DFT results

- amorphous InGaZnO4 of low density (5.24 g/cm³), Ga atom (bonded to 4 O; 3.61 Å from the defect) at an O vacancy (charge 0; the missing O was bonded to 1 Ga and 2 Zn; nearest metals Zn at 1.4 Å, Zn at 1.6 Å, Ga at 1.6 Å, Zn at 3.5 Å and Ga at 3.6 Å): LAK on r2SCAN geometries (remark: such values missed their lab check; a learned potential made the glass; the sign means little, as η is near 1) quadrupole coupling C_Q of ⁷¹Ga 19.7 MHz
- amorphous oxide with a metal composition of In:Ga:Zn = 10:1:1, Ga atom (bonded to 4 O; 3.80 Å from the defect) at an O vacancy (charge 0; the missing O was bonded to 3 In; nearest metals In at 1.4 Å, In at 2.1 Å, In at 2.2 Å, In at 3.2 Å and In at 3.6 Å): LAK on r2SCAN geometries (remark: such values missed their lab check; a learned potential made the glass) quadrupole coupling C_Q of ⁷¹Ga 13.5 MHz
- amorphous oxide with a metal composition of In:Ga:Zn = 2:1:1, Ga atom (bonded to 5 O; 3.73 Å from the defect) at interstitial H (charge -1; as H on metal; nearest metals Zn at 1.6 Å, In at 2.0 Å, In at 2.4 Å, Zn at 2.8 Å and Ga at 3.7 Å): HSE06 on r2SCAN geometries (remark: such values missed their lab check; a learned potential made the glass; usually not the lowest form at this charge; includes a lasting rearrangement of the glass) quadrupole coupling C_Q of ⁷¹Ga 11.1 MHz
- Ga2O3 in the amorphous phase, Ga atom (bonded to 5 O at 1.87 to 2.01 Å) (the higher in coupling of 2 such), quenched structure 2, no defects: r2SCAN meta-GGA (remark: such values missed their lab check; a learned potential made the glass) quadrupole coupling C_Q of ⁷¹Ga 22.7 MHz, field-gradient asymmetry η 0.61